DFT results

PET-OMat-S (machine-learned potential) predicts that Au2Pd10SSe (space group I4/mmm) (+2% uniaxial strain along [001], other dimensions held) has a strain energy of 3.666 meV/atom and a uniaxial stress (+ tensile, − compressive) of 3.535 GPa.

CAM-B3LYP gives Cd2Sn2PSb3 (space group C2) (+1.2% biaxial strain in the (001) plane) (remark: doubtful: the run may have ended in a false, metastable or unconverged electronic or spin state) a computed electronic band gap of 0.16 eV.

DFT-PBEsol gives CoHfIrSc (space group F-43m) (+1% biaxial strain in the (110) plane) an average volume per atom of 16.1 A^3/atom.

rev-vdW-DF2 gives Se4VZr (space group P2/m) a formation enthalpy of -0.98 eV atom⁻¹.

MGGAC gives silicon tetrafluoride (space group C2/c) (on the lattice of GeF4) (remark: doubtful) a direction-averaged hole mass m_h (harmonic mean) of 7.044 m₀.

SevenNet-0 (machine-learned potential) gives Co3GaAl2 (space group I4/mmm) (I4/mmm order with 56% unlike pairs) a formation enthalpy of -0.53 eV atom⁻¹.

PET-OMat-S (machine-learned potential) gives Zr2NbRh2 (space group Immm) a bulk modulus B of 155 GPa.

DFT-r2SCAN predicts that AgCoCu5 (space group R3m) has a formation enthalpy of 0.13 eV atom⁻¹.

r²SCAN+D3(BJ) gives O8Se3Te (space group Pm) (+1% uniaxial strain along [010]) an a of 4.486 Å, a b-axis length of 5.179 Å, a unit cell dimension c of 7.406 Å, a crystallographic density D_x of 4.753 g/cm³, an average nearest-neighbor distance ⟨d_NN⟩ of 1.721 Å and a shortest bond length from Se to its first coordination sphere of 1.628 Å.

GW (G0W0@HSE06) gives BaO12Sn4SrTi2 (space group I4mm) (-1% biaxial strain in the (001) plane) a computed electronic band gap of 3.09 eV.

RPA@r²SCAN gives wurtzite zinc sulfide (remark: doubtful: it includes the strain energy of another functional's geometry) a formation enthalpy of -1.09 eV atom⁻¹. Experimentally, ZnS (phase not stated) has a formation enthalpy of -205.6 kJ/mol (298 K).

DFT-PBEsol predicts that Al2Ga4InN7 (space group R3m) has an effective mass of electrons of 0.19 m₀.